Computed values

[PET-MAD-S 1.6 (machine-learned potential)] hexagonal Hf₅Sc (space group P6̄2m), Sc-site Nb (NbSc), 1 in 6: substitutional energy = 0.55 eV
[PET-OMAD-S (machine-learned potential)] hexagonal ordered W₀.₅Mo₀.₅SeTe (space group P6̄m2), W-site Nb (NbW), 1 in 4 (remark: doubtful: it includes the strain energy of another functional's geometry): substitutional energy = -1.49 eV
[r2SCAN+SOC] ZrTa4C5 (space group C2/m), Ti substituting for Ta (site 2 of 2), 1 in 12 (remark: doubtful: it includes the strain energy of another functional's geometry): substitutional energy = -0.92 eV
[vdW-DF-C09] R8 Ge, substitutional As impurity (AsGe) (site 2 of 2), 1 in 32 (remark: doubtful: it includes the strain energy of another functional's geometry): substitutional energy = 0.19 eV
[MACE-MPA-0 (machine-learned potential)] E-phase NiTiSi, Si-site Ge (GeSi), 1 in 8: substitutional energy = 0.50 eV
[TPSS] rhombohedral ZrHfCN (space group R3m), Zr-site W (WZr), 1 in 7 (remark: doubtful: it includes the strain energy of another functional's geometry): substitutional energy = 3.00 eV
[PBE+D3(BJ)] trigonal Se (space group P3221), I substituting for Se, 1 in 27: substitutional energy = 0.53 eV
[PET-OMat-S (machine-learned potential)] fluorite-type CoSi₂ (space group Fm3̄m), Co-site Ni (NiCo), 1 in 8: substitutional energy = -0.02 eV
[DFT (LDA)] L12 Au₃Ag, Ag-site Cu (CuAg), 1 in 8 (remark: doubtful: it includes the strain energy of another functional's geometry): substitutional energy = 0.22 eV
[DFT-PBEsol] ZrVN2 (space group P-3m1), Nb substituting for Zr, under -4.5% of biaxial strain in the (0001) plane (on the ordered crystal's own axes), 1 in 9: substitutional energy = -0.03 eV
[DFT-PBEsol] Mg2Pt3O8 (space group R-3m), In substituting for Mg, 1 in 4: substitutional energy = 3.10 eV
[SevenNet-l3i5+D3(BJ) (machine-learned potential)] orthorhombic Sb₂O₅ (space group Cmcm), O-site N (NO) (site 3 of 3), 1 in 30: substitutional energy = 3.76 eV